Relaxed structures from a DFT study of an O vacancy in a stack of monoclinic HfO2(010) between TiN(001) electrodes with 7.5 more O per nm²

They can include metastable forms and reference structures, such as a clean host or a free molecule. Learned potentials proposed many of the starting structures, and made any amorphous part.

A periodic cell (Hf56N60O128Ti60), relaxed in HSE06:
304
Lattice="10.59 0 0 3.6134 10.0883 0 0.1705 -0.6816 30.7804" pbc="T T T"
Ti 1.618 4.141 0.039
Ti 3.962 5.915 0.124
Ti 12.873 8.464 0.087
Ti 3.317 1.724 0.201
N 10.146 4.475 0.243
N 8.408 7.296 0.179
N 1.268 2.158 0.337
N 7.705 3.01 0.336
N 3.654 3.823 0.315
N 6.031 5.33 0.285
N 12.538 6.361 0.324
N 10.743 8.896 0.257
N 9.583 0.397 0.371
N 5.361 1.37 0.381
N 4.313 7.982 0.353
N 6.639 9.724 0.365
Ti 8.398 7.2 2.042
Ti 10.067 4.666 2.126
Ti 9.518 0.479 2.306
N 7.45 0.886 2.288
Ti 5.389 1.31 2.328
Ti 7.758 2.934 2.287
N 1.577 4.258 2.302
N 8.104 5.102 2.264
Ti 6.063 5.515 2.313
N 3.963 5.928 2.295
Ti 12.467 6.332 2.27
N 12.817 8.431 2.332
Ti 10.751 8.899 2.339
N 0.987 0.02 2.368
N 3.345 1.707 2.363
Ti 1.246 2.131 2.405
N 9.797 2.563 2.39
N 5.704 3.382 2.408
Ti 3.706 3.845 2.389
N 10.425 6.733 2.381
N 6.371 7.588 2.385
Ti 4.289 8.018 2.37
N 8.685 9.284 2.376
Ti 6.67 9.61 2.356
Ti 12.123 4.21 4.433
N 10.124 4.658 4.447
N 6.048 5.49 4.449
Ti 10.412 6.794 4.449
Ti 12.757 8.466 4.447
Ti 0.957 0.11 4.481
N 9.498 0.461 4.472
Ti 7.447 0.828 4.479
N 5.415 1.299 4.483
Ti 3.32 1.782 4.454
N 1.276 2.155 4.471
Ti 9.831 2.583 4.455
N 7.757 3.005 4.484
Ti 5.751 3.46 4.497
N 3.646 3.824 4.468
Ti 8.087 5.121 4.486
Ti 3.974 5.869 4.454
N 12.477 6.36 4.465
N 8.398 7.176 4.485
Ti 6.4 7.543 4.516
N 4.295 8.02 4.472
N 10.744 8.839 4.463
Ti 8.747 9.212 4.481
N 6.644 9.712 4.479
N 12.155 4.279 6.541
N 8.112 5.088 6.526
Ti 4.19 8.035 6.521
N 12.826 8.42 6.549
N 8.695 9.28 6.536
N 0.982 0.028 6.578
Ti 9.497 0.489 6.633
N 3.342 1.726 6.557
Ti 1.266 2.185 6.558
N 9.806 2.579 6.581
N 5.697 3.408 6.596
Ti 3.62 3.866 6.553
Ti 6.038 5.535 6.559
N 3.944 5.948 6.629
Ti 12.465 6.302 6.648
N 10.435 6.72 6.623
Ti 10.789 8.877 6.604
Ti 6.711 9.659 6.604
N 7.442 0.888 6.692
Ti 5.356 1.317 6.685
Ti 7.808 2.959 6.678
N 6.365 7.605 6.66
Ti 10.128 4.645 6.833
Ti 8.457 7.137 6.84
N 9.534 0.356 8.563
N 5.252 1.429 8.58
N 1.314 2.181 8.565
N 7.723 3.075 8.646
N 3.585 3.909 8.567
N 4.271 8.031 8.611
N 10.911 8.786 8.578
N 6.626 9.742 8.593
N 6.022 5.508 8.675
N 12.465 6.383 8.69
N 8.365 7.013 8.698
Ti 0.979 0.083 8.752
N 10.165 4.627 8.762
Ti 5.719 3.45 8.862
Ti 3.966 5.931 8.878
Ti 6.219 7.604 8.884
Ti 7.519 0.702 8.978
Ti 3.193 2.004 9.122
Ti 12.919 8.36 9.181
Ti 10.472 6.897 9.288
Ti 12.163 4.18 9.448
Ti 9.674 2.634 9.515
Ti 8.015 5.13 9.564
Ti 8.298 9.852 9.711
O 6.446 0.278 10.433
O 1.085 0.355 10.492
O 8.627 1.301 10.556
O 2.729 3.058 10.64
O 5.595 3.307 10.627
O 3.763 0.877 10.756
O 10.898 3.084 10.782
O 3.938 5.852 10.798
O 9.342 6.164 10.827
O 11.296 7.797 10.825
O 6.053 7.917 10.789
O 8.634 3.725 10.953
O 11.967 5.29 10.984
O 13.656 8.384 10.956
O 6.929 5.512 11.06
O 8.521 8.597 11.086
Hf 4.804 9.095 11.907
Hf 10.261 4.715 11.96
Hf 5.174 4.754 11.954
Hf 10.241 9.137 12.034
Hf 12.847 6.817 12.111
Hf 7.568 7.065 12.184
Hf 2.953 1.956 12.352
Hf 8.291 2.101 12.359
O 1.447 0.768 13.023
O 6.771 0.858 12.988
O 4.413 3.26 13.24
O 11.345 5.891 13.287
O 6.072 5.979 13.289
O 9.717 3.283 13.403
O 3.454 5.683 13.425
O 8.731 5.73 13.445
O 3.65 8.217 13.418
O 6.33 8.426 13.375
O 11.646 8.352 13.388
O 1.817 3.223 13.51
O 7.061 3.33 13.464
O 8.999 8.268 13.483
O 9.36 0.826 13.604
O 4.082 0.818 13.665
Hf 10.999 1.928 14.412
Hf 5.685 1.959 14.391
Hf 4.894 7 14.536
Hf 10.214 6.963 14.543
Hf 3.043 4.205 14.871
Hf 8.337 4.222 14.896
Hf 7.568 9.274 14.885
Hf 12.862 9.261 14.859
O 0.354 0.223 15.562
O 5.665 0.248 15.561
O 4.693 5.304 15.653
O 9.975 5.305 15.688
O 4.27 2.836 15.935
O 6.12 7.914 15.95
O 1.617 2.836 15.989
O 9.565 2.834 15.979
O 6.917 2.852 15.96
O 3.461 7.885 16.029
O 8.761 7.891 16.047
O 11.423 7.91 15.952
O 2.999 0.254 16.347
O 8.295 0.254 16.325
O 7.362 5.346 16.274
O 12.659 5.332 16.255
Hf 5.709 4.231 17.042
Hf 10.189 9.29 17.049
Hf 11.002 4.215 17.056
Hf 4.89 9.286 17.06
Hf 3.01 1.969 17.47
Hf 8.307 1.963 17.472
Hf 7.481 7.015 17.497
Hf 12.772 7.004 17.491
O 1.297 0.914 18.164
O 6.592 0.914 18.164
O 5.778 5.945 18.196
O 11.081 5.94 18.197
O 4.439 3.345 18.499
O 9.733 3.344 18.519
O 3.619 8.394 18.547
O 1.796 3.355 18.608
O 7.091 3.357 18.6
O 6.267 8.398 18.595
O 8.916 8.403 18.55
O 11.565 8.394 18.593
O 3.131 5.939 18.932
O 8.424 5.944 18.934
O 3.937 0.916 18.963
O 9.235 0.904 18.956
Hf 5.656 1.971 19.642
Hf 10.948 1.964 19.646
Hf 4.834 7.013 19.645
Hf 10.13 7.016 19.644
Hf 3.065 4.233 20.081
Hf 8.356 4.236 20.082
Hf 7.539 9.282 20.08
Hf 12.828 9.278 20.086
O 10.933 0.245 20.764
O 5.636 0.256 20.767
O 4.767 5.31 20.794
O 10.062 5.305 20.788
O 1.63 2.849 21.126
O 6.919 2.862 21.128
O 6.102 7.894 21.116
O 11.397 7.892 21.117
O 9.57 2.846 21.172
O 4.279 2.855 21.178
O 3.458 7.903 21.226
O 8.753 7.904 21.206
O 8.271 0.252 21.549
O 7.409 5.312 21.532
O 12.711 5.302 21.527
O 2.987 0.245 21.559
Hf 11.007 4.233 22.224
Hf 5.717 4.252 22.241
Hf 4.889 9.28 22.255
Hf 10.179 9.284 22.254
Hf 3.015 1.958 22.669
Hf 8.296 1.96 22.673
Hf 7.486 7.033 22.68
Hf 12.785 7.008 22.684
O 1.294 0.904 23.381
O 6.579 0.904 23.407
O 11.125 5.9 23.447
O 5.826 5.922 23.48
O 4.445 3.364 23.697
O 9.729 3.364 23.676
O 6.28 8.414 23.739
O 8.921 8.411 23.747
O 11.571 8.394 23.737
O 1.786 3.34 23.765
O 7.069 3.342 23.776
O 3.628 8.415 23.79
O 9.221 0.912 24.133
O 3.206 5.947 24.085
O 8.505 5.937 24.051
O 3.929 0.941 24.17
Hf 10.925 1.99 24.832
Hf 10.144 7.021 24.822
Hf 5.634 2.001 24.877
Hf 4.853 7.061 24.872
Hf 3.01 4.237 25.192
Hf 8.281 4.272 25.198
Hf 7.456 9.321 25.329
Hf 12.793 9.284 25.306
O 5.466 0.358 26.142
O 10.741 0.376 26.06
O 9.522 2.984 26.235
O 11.394 7.948 26.215
O 6.032 8.075 26.223
O 1.599 2.834 26.335
O 6.89 2.896 26.342
O 4.277 3.041 26.303
O 9.78 5.516 26.307
O 4.466 5.578 26.336
O 8.749 7.956 26.321
O 12.446 5.284 26.436
O 7.177 5.368 26.467
O 3.461 7.996 26.488
O 8.076 0.313 26.677
O 2.804 0.408 26.709
Hf 10.181 9.173 27.312
Hf 4.869 9.372 27.4
Hf 10.973 4.171 27.558
Hf 8.32 2.076 27.687
Hf 5.693 4.455 27.664
Hf 3.181 2.115 27.821
Hf 2.844 6.426 27.777
Hf 8.292 6.504 27.786
O 10.017 2.649 28.619
O 4.969 2.806 28.725
O 11.685 5.686 28.706
O 10.002 7.51 28.713
O 6.594 5.986 28.778
O 1.941 3.284 28.93
O 7.286 3.409 28.947
O 4.085 5.327 28.936
O 7.739 8.182 28.948
O 0.599 0.405 29.02
O 9.255 5.089 28.957
O 13.057 7.883 29.104
O 5.264 8.298 29.071
O 6.372 -0.172 29.15
O 3.397 0.774 29.235
O 8.586 0.787 29.235
Ti 10.546 6.356 30.042
Ti 10.12 1.626 30.234
Ti 6.384 7.275 30.2
Ti 8.865 8.726 30.317
Ti 5.794 2.775 30.47
Ti 8.216 4.234 30.497
Ti 1.154 -0.59 30.572
Ti 7.577 0.228 30.676
